Relaxed structures from a DFT study of interstitial H near the interface of SiO2 on relaxed Si0.75Ge0.25(001)

They can include metastable forms and reference structures, such as a clean host or a free molecule. Learned potentials proposed many of the starting structures, and made any amorphous part.

A periodic cell (Ge24H5O72Si112, net moment 1 μB), relaxed in HSE06:
213
Lattice="10.9898 0 0 0 10.9898 0 0.0872 0.6446 30.3031" pbc="T T T"
H 2.721 8.342 0.048
O 10.615 5.268 0.155
O 10.913 0.374 0.335
O 5.283 9.118 0.437
O 3.509 10.945 0.404
Ge 6.598 1.202 0.545
Ge 1.714 7.319 0.559
Si 4.686 4.712 0.728
Si 6.564 6.262 0.749
Si 0.951 1.542 0.846
Si 9.864 10.197 0.808
Si 9.497 4.372 0.914
Si 5.763 8.233 1.735
Si 2.733 0.405 1.809
Si 5.589 2.905 1.945
Si 2.866 5.703 1.903
Si 0.105 8.5 1.942
Si 8.196 0.212 2.06
Si 10.821 2.974 2.204
Si 8.2 5.664 2.282
Si 4.202 7.11 3.24
Si 1.535 9.832 3.244
Si 4.141 1.615 3.274
Si 1.443 4.339 3.28
Si 9.681 7.155 3.334
Si 6.937 9.668 3.28
Si 9.517 1.557 3.491
Si 6.92 4.153 3.477
Ge 5.498 0.118 4.605
Si 2.856 8.465 4.646
Ge 0.06 0.145 4.67
Si 2.797 2.973 4.666
Ge 0.048 5.701 4.677
Ge 5.496 5.651 4.682
Si 8.331 8.457 4.731
Si 8.269 2.911 4.894
Ge 6.863 1.488 6.138
Ge 1.434 1.585 6.072
Si 4.125 4.301 6.103
Si 9.678 4.321 6.128
Ge 6.941 7.045 6.08
Ge 1.457 7.102 6.068
Si 4.157 9.791 6.08
Si 9.677 9.793 6.117
Si 2.809 0.174 7.449
Si 5.535 8.441 7.438
Si 0.049 2.949 7.467
Si 5.494 2.929 7.468
Si 2.791 5.681 7.461
Si 8.306 5.67 7.481
Si 0.048 8.439 7.477
Si 8.311 11.143 7.485
Si 4.138 1.567 8.821
Si 9.662 1.572 8.808
Si 1.433 4.296 8.809
Si 6.928 4.272 8.801
Si 4.158 7.074 8.79
Si 9.648 7.069 8.82
Si 1.447 9.792 8.816
Si 6.926 9.776 8.804
Si 8.315 2.935 10.171
Si 2.804 2.953 10.175
Ge 11.007 5.644 10.179
Ge 5.52 5.662 10.158
Si 2.819 8.432 10.18
Si 8.28 8.438 10.169
Ge 0.051 11.169 10.193
Ge 5.541 11.167 10.182
Si 9.63 9.78 11.543
Ge 1.456 1.603 11.611
Ge 6.953 1.587 11.602
Si 4.149 4.295 11.565
Si 9.642 4.269 11.589
Ge 1.439 7.03 11.573
Ge 6.911 7.065 11.578
Si 4.172 9.783 11.57
Si 5.551 3.008 12.941
Si 8.283 5.651 12.925
Si 10.972 8.397 12.876
Si 2.863 11.174 12.938
Si 0.043 2.971 12.993
Si 2.788 5.609 12.969
Si 5.502 8.423 12.966
Si 8.334 11.151 12.953
Si 1.381 9.779 14.123
Si 4.258 1.596 14.278
Si 9.658 1.592 14.308
Si 6.879 4.401 14.338
Si 4.08 7.048 14.295
Si 9.654 6.984 14.265
Si 6.973 9.741 14.27
Si 1.441 4.274 14.411
Si 2.64 8.418 15.549
Si 8.29 3.013 15.607
Si 8.34 8.375 15.627
Ge 0.082 11.142 15.606
Ge 5.685 11.176 15.637
Si 2.827 2.827 15.714
Ge 0.06 5.727 15.788
Ge 5.472 5.81 15.766
Ge 3.752 10.148 16.679
Si 2.017 0.826 16.812
Si 10.12 9.347 16.822
Si 7.115 1.585 16.991
Si 4.199 4.233 17.044
Si 0.87 7.701 16.953
Ge 9.758 4.125 17.149
Si 6.898 7.24 17.122
H 10.769 3.059 17.594
O 8.346 0.978 17.92
O 7.545 6.099 18.073
H 3.945 9.746 18.132
Si 5.457 2.626 18.238
O 3.273 5.073 18.152
O 6.328 8.371 18.178
O 9.728 9.78 18.369
O 1.841 0.691 18.475
O 4.338 1.491 18.636
O 1.085 7.587 18.604
Si 8.73 5.389 18.904
Si 8.836 10.936 19.059
O 0.868 5.1 19.28
Si 2.905 1.511 19.383
O 2.255 2.966 19.362
Si 2.367 4.54 19.384
O 9.744 6.55 19.43
Si 0.353 6.588 19.645
Si 6.468 9.047 19.643
O 6.041 3.149 19.653
O 7.482 10.293 19.663
O 9.711 0.692 20.213
O 8.056 4.702 20.214
O 5.014 9.573 20.156
Si 6.597 4.209 20.713
O 2.971 4.938 20.816
O 5.537 5.421 20.816
O 7.001 7.992 20.763
O 3.155 1.074 20.903
O 3.795 7.394 20.909
O 0.732 6.886 21.18
Si 4.114 5.892 21.397
Si 4.21 8.876 21.384
Si 10.283 11.316 21.688
O 2.897 9.683 21.831
O 0.879 0.511 21.917
O 9.989 9.747 21.895
O 6.726 3.456 22.123
Si 2.459 11.226 22.087
Si 6.752 8.045 22.367
O 5.288 8.718 22.605
Si 0.432 6.618 22.739
O 9.494 1.17 22.809
O 4.051 5.804 23.003
O 6.849 6.554 22.951
O 10.899 5.138 23.134
O 10.15 7.503 23.139
O 7.858 8.922 23.128
Si 9.465 8.937 23.175
O 2.995 0.643 23.551
Si 6.342 3.103 23.644
O 1.764 6.924 23.607
O 4.99 2.254 23.765
Si 9.057 1.844 24.208
O 7.491 2.156 24.223
Si 3.11 6.275 24.232
O 9.891 3.186 24.413
Si 7.042 5.884 24.409
O 6.222 4.49 24.474
Si 10.025 4.774 24.454
H 2.038 9.296 24.539
Si 3.937 1.394 24.629
O 8.598 5.517 24.555
O 9.895 9.554 24.568
O 2.789 4.991 25.136
O 3.896 7.353 25.142
O 9.307 0.908 25.488
O 3.025 2.421 25.468
O 6.489 6.943 25.51
O 4.65 11.407 25.72
O 10.819 5.186 25.792
Si 10.029 10.511 25.82
O 0.619 10.74 26.045
Si 3.156 3.846 26.196
Si 5.116 7.503 26.202
O 5.186 9.044 26.685
O 4.601 4.049 26.885
Si 4.47 10.458 27.035
O 9.379 9.832 27.136
O 2.883 10.265 27.28
O 2.154 3.891 27.434
Si 10.562 5.126 27.376
Si 1.414 10.878 27.439
O 4.864 6.588 27.51
O 9.068 5.64 27.734
O 1.377 1.432 27.842
O 10.71 3.606 27.96
Si 5.135 5.071 28.014
O 0.652 6.14 28.048
O 6.7 4.703 28.148
Si 1.175 2.955 28.282
O 5.039 11.073 28.443
O 0.61 10.01 28.539
Si 10.042 9.533 28.576
Si 7.942 5.427 28.867
O 10.079 7.985 28.977
Si 0.296 6.974 29.394
O 4.433 4.928 29.465
O 7.371 6.804 29.541
H 7.402 2.386 29.62
O 9.238 10.327 29.723
O 1.532 3.042 29.846
O 8.559 4.479 30.044
Si 5.058 11.212 30.083

A periodic cell (Ge24H5O72Si112, charge -1), relaxed in HSE06:
213
Lattice="10.9898 0 0 0 10.9898 0 0.0872 0.6446 30.3031" pbc="T T T"
H 2.703 8.37 0.059
O 10.505 5.421 0.161
O 10.9 0.362 0.348
O 5.298 9.128 0.437
O 3.518 10.94 0.423
Ge 1.686 7.338 0.534
Ge 6.596 1.216 0.556
Si 4.681 4.735 0.706
Si 6.574 6.267 0.746
Si 0.958 1.526 0.808
Si 9.852 10.184 0.812
Si 9.487 4.41 0.913
Si 5.772 8.239 1.731
Si 2.725 0.404 1.814
Si 5.571 2.92 1.936
Si 2.856 5.724 1.881
Si 0.094 8.498 1.95
Si 8.193 0.219 2.061
Si 10.845 2.996 2.154
Si 8.179 5.658 2.306
Si 4.196 7.119 3.231
Si 1.524 9.834 3.248
Si 4.131 1.623 3.273
Si 1.446 4.349 3.268
Si 9.669 7.153 3.341
Si 6.935 9.677 3.284
Si 9.53 1.583 3.461
Si 6.892 4.153 3.488
Ge 5.489 0.122 4.605
Si 2.848 8.467 4.646
Ge 0.05 0.158 4.664
Si 2.789 2.979 4.666
Ge 0.041 5.698 4.675
Ge 5.475 5.656 4.689
Si 8.323 8.46 4.737
Si 8.266 2.911 4.882
Ge 6.861 1.488 6.134
Ge 1.425 1.589 6.075
Si 4.111 4.301 6.112
Si 9.668 4.32 6.127
Ge 6.928 7.047 6.083
Ge 1.449 7.101 6.067
Si 4.148 9.793 6.082
Si 9.669 9.799 6.117
Si 5.522 8.441 7.443
Si 2.798 0.174 7.453
Si 0.035 2.948 7.471
Si 5.488 2.924 7.471
Si 2.774 5.679 7.47
Si 8.295 5.668 7.484
Si 0.038 8.438 7.477
Si 8.297 11.14 7.489
Si 4.128 1.562 8.829
Si 9.646 1.569 8.813
Si 1.416 4.294 8.819
Si 6.919 4.267 8.807
Si 4.146 7.071 8.795
Si 9.638 7.066 8.825
Si 1.436 9.788 8.821
Si 6.913 9.772 8.811
Si 2.787 2.948 10.182
Si 8.302 2.929 10.184
Ge 10.99 5.639 10.196
Ge 5.505 5.654 10.162
Si 2.807 8.425 10.188
Si 8.266 8.432 10.176
Ge 0.033 11.163 10.196
Ge 5.527 11.156 10.195
Ge 1.432 1.596 11.616
Ge 6.939 1.578 11.616
Si 4.135 4.287 11.574
Si 9.627 4.259 11.611
Ge 1.43 7.023 11.586
Ge 6.896 7.054 11.582
Si 4.158 9.77 11.588
Si 9.615 9.773 11.551
Si 8.257 5.64 12.939
Si 10.962 8.392 12.883
Si 2.837 11.168 12.94
Si 5.529 2.994 12.953
Si 11.016 2.955 13.019
Si 2.777 5.596 12.987
Si 5.488 8.399 12.982
Si 8.32 11.141 12.969
Si 1.362 9.778 14.137
Si 4.22 1.587 14.284
Si 9.639 1.575 14.343
Si 4.071 7.022 14.327
Si 9.644 6.973 14.263
Si 6.959 9.722 14.277
Si 1.44 4.252 14.434
Si 6.852 4.386 14.355
Si 8.251 2.998 15.631
Si 2.624 8.411 15.551
Si 8.337 8.359 15.629
Ge 0.082 11.135 15.643
Ge 5.634 11.151 15.615
Si 2.823 2.812 15.763
Ge 11.029 5.702 15.782
Ge 5.438 5.754 15.815
Ge 3.721 10.14 16.701
Si 10.111 9.33 16.846
Si 2.007 0.829 16.887
Si 0.859 7.67 16.941
Si 7.041 1.546 16.975
Si 6.9 7.193 17.099
Ge 9.747 4.103 17.161
Si 4.196 4.167 17.159
H 10.772 3.036 17.573
O 8.305 0.86 17.777
O 7.58 6.094 18.074
O 6.284 8.336 18.097
H 3.948 9.718 18.14
Si 5.435 2.526 18.349
O 3.257 4.954 18.279
O 9.728 9.762 18.39
O 1.812 0.682 18.519
O 1.117 7.516 18.567
O 4.28 1.454 18.752
Si 8.753 5.382 18.922
Si 8.773 10.918 19.013
O 0.88 5.058 19.398
O 9.78 6.533 19.438
Si 2.36 4.444 19.541
Si 2.856 1.389 19.577
O 2.24 2.877 19.577
Si 6.421 8.996 19.575
O 7.424 10.251 19.585
O 6.158 3.005 19.718
Si 0.391 6.574 19.666
O 9.536 0.807 20.127
O 4.978 9.508 20.079
O 8.088 4.676 20.217
O 6.984 7.915 20.653
Si 6.671 4.109 20.764
O 5.554 5.262 20.847
O 3.911 7.307 20.889
O 3.154 0.801 21.005
O 2.971 4.905 20.95
O 0.778 7.015 21.156
Si 4.203 8.839 21.353
O 0.849 0.839 21.519
Si 4.176 5.832 21.451
Si 10.283 0.52 21.555
O 2.866 9.527 21.809
O 10.014 9.937 21.826
O 6.887 3.421 22.195
Si 6.782 8.03 22.264
Si 2.216 11.03 22.258
O 5.343 8.725 22.534
O 9.517 1.318 22.741
Si 0.565 6.835 22.741
O 6.872 6.558 22.908
O 7.93 8.901 22.937
O 10.995 5.373 23.146
O 4.164 5.807 23.066
Si 9.508 9.123 23.103
O 10.382 7.8 23.218
H 1.276 10.36 23.22
O 3.143 0.679 23.515
O 1.927 7.071 23.568
Si 6.484 3.113 23.729
O 5.078 2.382 23.859
Si 9.16 1.974 24.157
O 9.776 3.438 24.202
Si 3.199 6.354 24.243
O 7.567 2.089 24.331
Si 10.078 4.976 24.411
Si 7.146 5.99 24.394
O 6.481 4.524 24.535
O 9.611 9.814 24.531
Si 3.982 1.453 24.597
O 8.735 5.851 24.563
O 2.787 5.101 25.162
O 3.967 7.428 25.171
O 3.042 2.496 25.416
O 9.713 1.197 25.461
O 6.551 7.034 25.488
O 10.867 5.179 25.803
Si 10.105 10.66 25.762
O 4.684 11.511 25.762
O 0.712 10.541 25.977
Si 3.164 3.903 26.158
Si 5.197 7.583 26.204
O 5.276 9.122 26.695
O 4.608 4.135 26.854
Si 4.524 10.522 27.03
O 9.404 10.085 27.117
O 2.949 10.262 27.305
O 2.17 3.896 27.413
Si 10.582 5.104 27.374
Si 1.464 10.839 27.369
O 4.963 6.663 27.52
O 1.358 1.42 27.674
O 9.086 5.62 27.735
O 10.722 3.584 27.954
Si 5.155 5.127 27.993
O 0.662 6.103 28.087
Si 1.193 2.916 28.207
O 6.705 4.706 28.169
Si 10.066 9.626 28.512
O 0.643 10.069 28.536
O 5.072 11.122 28.461
O 10.099 8.046 28.794
Si 7.959 5.422 28.866
Si 0.256 7.031 29.346
O 4.428 4.983 29.439
H 7.399 2.397 29.63
O 7.409 6.805 29.554
O 9.248 10.31 29.725
O 1.567 2.942 29.775
O 8.57 4.473 30.049
Si 5.068 11.226 30.092

A periodic cell (Ge48H9O144Si224, charge +1), relaxed in HSE06:
425
Lattice="10.9898 10.9898 0 -10.9898 10.9898 0 0.0872 0.6446 30.3031" pbc="T T T"
H -8.273 8.347 0.055
H 2.725 8.343 0.054
O -0.388 16.268 0.139
O -0.373 5.273 0.155
O -0.09 0.354 0.333
O -0.075 11.35 0.323
O -5.69 9.114 0.433
O 5.301 9.114 0.44
O -7.474 10.931 0.419
O 3.524 10.938 0.404
Ge -4.388 12.198 0.548
Ge 1.718 7.319 0.567
Ge 6.612 12.2 0.556
Ge 1.712 18.312 0.567
Si 4.697 4.736 0.731
Si 4.687 15.708 0.723
Si 0.954 1.515 0.822
Si -4.416 6.264 0.751
Si -1.127 10.189 0.802
Si 9.856 10.185 0.833
Si 0.959 12.513 0.83
Si -4.407 17.267 0.76
Si -1.489 4.371 0.911
Si -1.495 15.363 0.903
Si -5.221 8.232 1.74
Si 5.771 8.239 1.752
Si -8.261 11.387 1.816
Si 2.737 11.386 1.808
Si 2.87 5.704 1.91
Si 0.1 8.496 1.944
Si -5.407 13.901 1.939
Si 5.585 13.9 1.946
Si 2.866 16.69 1.903
Si 0.103 19.483 1.958
Si -2.79 11.202 2.058
Si 8.199 11.208 2.079
Si -0.152 2.969 2.177
Si -0.161 13.96 2.178
Si -2.783 5.66 2.281
Si -2.778 16.65 2.284
Si -6.792 7.114 3.237
Si 4.199 7.119 3.244
Si 1.536 9.827 3.242
Si 1.443 4.331 3.275
Si -1.313 7.153 3.336
Si -4.045 9.669 3.279
Si 6.943 9.672 3.292
Si -9.453 9.827 3.252
Si -6.857 12.611 3.27
Si 4.136 12.607 3.271
Si 1.439 15.322 3.272
Si -1.311 18.142 3.345
Si -1.46 1.571 3.486
Si -4.068 4.156 3.474
Si -1.468 12.555 3.478
Si -4.071 15.146 3.471
Ge -5.49 11.113 4.6
Ge 5.498 11.115 4.608
Ge 0.064 0.149 4.671
Si 2.794 2.973 4.673
Ge -5.492 5.658 4.678
Ge 0.049 5.697 4.673
Ge 5.498 5.659 4.681
Si -8.136 8.462 4.655
Si -2.66 8.456 4.737
Si 2.85 8.465 4.655
Si 8.33 8.455 4.744
Ge 0.063 11.14 4.663
Si 2.792 13.962 4.668
Ge 0.05 16.685 4.678
Si -2.717 2.915 4.89
Si -2.721 13.901 4.886
Ge 1.434 1.585 6.078
Si -1.312 4.323 6.127
Si 4.126 4.306 6.099
Ge -4.051 7.044 6.085
Ge 1.454 7.098 6.069
Si -6.83 9.794 6.076
Si -1.309 9.796 6.111
Si 4.156 9.795 6.079
Si 9.681 9.796 6.116
Ge -4.125 12.479 6.135
Ge 6.867 12.481 6.137
Ge 1.432 12.574 6.074
Si -1.314 15.309 6.125
Si 4.125 15.294 6.095
Ge -4.052 18.034 6.089
Ge 1.456 18.088 6.071
Si -5.458 8.444 7.441
Si 5.53 8.445 7.443
Si 0.047 2.95 7.471
Si -2.683 5.669 7.485
Si 2.791 5.68 7.465
Si 0.045 8.44 7.479
Si -2.677 11.141 7.483
Si 8.313 11.143 7.486
Si -8.179 11.162 7.454
Si 2.809 11.163 7.454
Si -5.496 13.922 7.467
Si 0.046 13.938 7.469
Si 5.494 13.923 7.466
Si -2.683 16.656 7.486
Si 2.793 16.668 7.464
Si 0.046 19.429 7.48
Si -1.332 1.574 8.81
Si 1.432 4.295 8.812
Si -6.834 7.075 8.791
Si -1.345 7.071 8.823
Si 4.154 7.076 8.792
Si -9.542 9.79 8.818
Si -4.061 9.774 8.804
Si 1.447 9.789 8.818
Si 6.927 9.776 8.804
Si -6.854 12.561 8.822
Si -1.332 12.563 8.808
Si 4.136 12.562 8.821
Si -4.062 15.259 8.803
Si 1.434 15.284 8.809
Si 6.929 15.26 8.803
Si -1.344 18.06 8.822
Si -2.678 2.932 10.182
Ge 0.016 5.645 10.183
Si -8.175 8.428 10.187
Si -2.714 8.436 10.178
Si 2.815 8.429 10.188
Ge -5.447 11.168 10.181
Ge 0.049 11.17 10.192
Ge 5.543 11.171 10.182
Si -8.19 13.941 10.183
Si -2.678 13.922 10.179
Si 2.801 13.942 10.182
Ge 0.018 16.635 10.179
Ge -5.472 16.654 10.158
Ge 5.52 16.654 10.159
Si -2.714 19.428 10.176
Ge 0.05 22.161 10.194
Si -1.359 9.781 11.543
Si -1.362 20.773 11.543
Si -1.349 4.27 11.595
Ge 1.436 7.027 11.579
Ge -4.082 7.06 11.585
Si -6.817 9.783 11.566
Si 4.172 9.787 11.567
Ge -9.541 12.591 11.616
Ge -4.041 12.574 11.607
Ge 1.448 12.592 11.612
Ge 6.948 12.576 11.611
Si -6.843 15.287 11.566
Si -1.348 15.26 11.589
Si 4.148 15.287 11.565
Ge 1.434 18.017 11.578
Ge -4.084 18.054 11.581
Si -2.713 5.645 12.938
Si -0.02 8.398 12.88
Si -8.129 11.17 12.937
Si 2.86 11.175 12.936
Si -5.445 13.997 12.945
Si -2.711 16.639 12.928
Si -0.024 19.387 12.879
Si 0.04 2.97 13.005
Si 2.786 5.606 12.978
Si -5.493 8.422 12.969
Si 5.496 8.425 12.969
Si -2.656 11.148 12.957
Si 8.332 11.15 12.962
Si 0.038 13.961 12.999
Si 5.547 14.003 12.951
Si 2.788 16.597 12.975
Si 1.381 9.781 14.123
Si 1.38 20.765 14.123
Si -1.336 6.982 14.268
Si 4.071 7.056 14.298
Si -4.014 9.732 14.268
Si 6.969 9.737 14.274
Si -6.734 12.58 14.279
Si -1.335 12.58 14.313
Si 4.25 12.59 14.281
Si 9.655 12.58 14.321
Si -4.114 15.387 14.34
Si -1.344 17.974 14.269
Si 4.073 18.042 14.299
Si 1.444 4.267 14.42
Si 1.44 15.262 14.412
Si 6.871 15.389 14.36
Si -2.651 8.369 15.634
Si 2.634 8.424 15.558
Ge 0.083 11.139 15.608
Ge -5.306 11.163 15.633
Ge 5.676 11.173 15.637
Si -2.71 13.998 15.616
Si 8.284 13.997 15.631
Si -2.659 19.362 15.641
Si 2.633 19.408 15.556
Ge 0.083 22.123 15.61
Si -8.156 13.805 15.726
Si 2.832 13.826 15.726
Ge 0.053 5.719 15.794
Ge 5.46 5.806 15.768
Ge 0.052 16.713 15.787
Ge 5.458 16.811 15.788
Ge -7.233 10.141 16.683
Ge 3.739 10.162 16.684
Si -0.873 9.345 16.824
Si -8.969 11.798 16.813
Si 2.01 11.831 16.814
Si -0.871 20.328 16.827
Si 0.861 7.697 16.951
Si -3.884 12.562 16.99
Si 7.092 12.567 17
Si 0.863 18.68 16.955
Si 6.877 7.236 17.119
Si -4.099 7.253 17.131
Si -6.787 15.214 17.056
Si 4.187 15.232 17.074
Ge -1.242 4.135 17.168
Ge -1.242 15.122 17.15
H -0.239 3.07 17.63
H -0.24 14.065 17.627
O -2.647 11.969 17.923
O 8.289 11.938 17.962
O -3.453 6.125 18.101
H -7.044 9.743 18.137
H 3.922 9.767 18.145
O -3.465 17.119 18.114
O 3.257 5.053 18.163
O -4.663 8.4 18.176
O 6.274 8.371 18.184
Si -5.532 13.601 18.25
O 3.243 16.022 18.203
Si 5.454 13.628 18.252
O -1.258 9.781 18.374
O -1.265 20.761 18.379
O -9.154 11.64 18.478
O 1.826 11.7 18.48
O 1.094 7.59 18.607
O -6.672 12.488 18.647
O 1.081 18.563 18.608
O 4.322 12.505 18.658
Si -2.264 5.41 18.919
Si -2.264 16.387 18.904
Si -2.149 10.94 19.058
Si 8.831 10.916 19.076
O 2.192 2.936 19.341
O 0.845 5.104 19.289
O 0.848 16.086 19.345
Si 2.327 4.506 19.365
Si -8.11 12.484 19.381
Si 2.891 12.494 19.403
Si 2.345 15.517 19.45
O -1.247 6.57 19.459
O 2.231 13.94 19.494
O -1.257 17.549 19.453
Si 0.353 6.601 19.648
Si 6.454 9.027 19.636
Si -4.522 9.063 19.645
O 7.507 10.223 19.724
O -3.495 10.3 19.684
O -4.922 14.08 19.679
O 6.063 14.123 19.67
Si 0.344 17.588 19.665
O -2.931 4.717 20.23
O -5.972 9.595 20.165
O 5.029 9.576 20.246
O -1.261 11.695 20.203
O 9.7 11.672 20.227
O -2.932 15.692 20.22
Si -4.368 15.151 20.721
Si 6.613 15.185 20.732
O 2.944 4.877 20.807
O 6.891 7.911 20.756
O -4.002 7.989 20.755
O -5.459 16.35 20.824
O 3.798 7.335 20.877
O 3.171 11.961 20.896
O -7.854 12.073 20.91
O 2.952 15.95 20.871
O 5.529 16.374 20.855
O 3.819 18.387 20.901
O 0.777 6.908 21.177
O 0.714 17.938 21.194
Si 4.108 8.829 21.315
Si 4.097 5.81 21.367
Si -6.773 8.882 21.385
Si 4.118 16.891 21.424
Si -0.708 11.318 21.678
Si 10.278 11.318 21.7
O -8.092 9.68 21.84
O 2.866 9.624 21.897
O -1.001 9.748 21.867
O -10.117 11.481 21.932
O 0.881 11.491 21.947
O -1.024 20.74 21.916
Si -8.533 11.221 22.093
Si 2.452 11.209 22.113
O 6.782 14.42 22.135
O -4.209 14.442 22.152
Si 6.807 7.915 22.343
Si -4.243 8.043 22.358
O -5.701 8.722 22.61
Si 0.462 6.663 22.736
O 5.223 8.59 22.668
O -1.498 12.152 22.804
O 9.495 12.157 22.826
Si 0.448 17.659 22.755
O -4.138 6.553 22.943
O 4.021 5.779 22.976
O 4.054 16.845 23.032
O -4.161 17.459 22.975
O -0.825 7.523 23.121
O -3.134 8.924 23.11
O 7.82 8.879 23.075
O -0.046 16.167 23.137
O -0.02 5.182 23.159
Si -1.532 8.947 23.152
O -0.844 18.516 23.189
Si -1.549 19.936 23.191
H 4.804 8.315 23.536
O 1.799 7.019 23.606
O -8.003 11.628 23.561
O 3.032 11.594 23.564
O 1.77 17.999 23.624
O -5.932 13.169 23.734
O 5.033 13.219 23.748
Si -4.602 14.053 23.663
Si 6.388 14.078 23.656
Si 3.134 6.338 24.208
Si -1.865 12.835 24.217
Si 9.097 12.857 24.224
O 7.521 13.126 24.27
O -3.428 13.165 24.28
Si 3.107 17.325 24.252
O -1.091 3.233 24.35
Si -0.942 4.815 24.449
Si -3.934 5.894 24.405
O -1.005 14.168 24.369
Si -0.905 15.754 24.447
O -2.366 5.564 24.543
O -1.106 9.572 24.539
O -4.772 15.438 24.51
O 6.263 15.471 24.473
O -2.364 16.451 24.536
Si -3.915 16.803 24.451
Si -7.053 12.41 24.609
Si 3.965 12.398 24.627
O -1.272 20.579 24.599
O 4.082 7.505 24.901
O 2.765 16.032 25.14
O 3.892 18.395 25.167
O 2.871 5.182 25.262
O -7.946 13.549 25.318
O 3.057 13.455 25.421
O -4.503 6.953 25.497
O -1.565 11.918 25.498
O 9.442 11.972 25.519
O -4.435 17.924 25.511
O 4.664 11.419 25.727
O -0.154 5.191 25.798
Si -0.906 10.493 25.807
Si 10.031 10.52 25.841
O -6.4 11.474 25.764
O -0.152 16.18 25.797
O 0.69 10.629 26.007
O 0.645 21.563 26.008
Si 3.173 3.895 26.192
Si -5.858 7.54 26.205
Si 5.175 7.53 26.162
Si 3.159 14.873 26.177
O -5.767 9.09 26.662
O 5.238 9.061 26.657
O -6.383 15.003 26.917
O 4.6 15.097 26.862
Si 4.503 10.472 27.05
O -1.575 9.834 27.121
Si -6.521 10.475 27.051
O 9.358 9.892 27.167
O -8.099 10.224 27.303
O 2.924 10.242 27.289
O 2.138 3.869 27.395
Si -0.42 5.119 27.383
O 4.778 6.572 27.383
Si -9.574 10.827 27.407
Si 1.444 10.844 27.418
O 2.156 14.863 27.412
Si -0.41 16.113 27.384
O 4.887 17.625 27.52
O -1.912 5.641 27.731
O -9.644 12.401 27.693
O -1.904 16.64 27.728
O 1.369 12.404 27.759
O -0.286 3.589 27.943
O -0.274 14.586 27.95
Si -5.862 16.084 27.995
Si 5.142 16.098 28.009
O 0.67 6.119 28.057
O 6.703 15.712 28.138
O -4.287 15.774 28.1
O 0.674 17.12 28.053
Si 1.163 2.909 28.227
Si 1.179 13.916 28.251
O 5.076 11.072 28.45
O 0.635 10.007 28.534
O -5.951 11.088 28.453
Si -0.925 9.528 28.567
Si -0.953 20.535 28.592
O 0.6 21.025 28.553
Si -3.042 5.436 28.865
Si -3.04 16.455 28.859
O -0.897 18.975 28.935
O -0.889 7.978 28.952
O 4.442 5.006 29.448
Si 0.312 6.969 29.394
Si 0.305 17.97 29.387
O -3.608 6.813 29.541
O 4.433 15.939 29.454
O -3.615 17.828 29.538
H -3.592 13.383 29.616
H 7.414 13.376 29.626
O -1.739 10.316 29.71
O 1.548 2.95 29.784
O 9.224 10.297 29.757
O 1.55 13.978 29.81
O -2.427 4.482 30.037
O -2.448 15.489 30.03
Si -5.924 11.213 30.096
Si 5.081 11.214 30.1
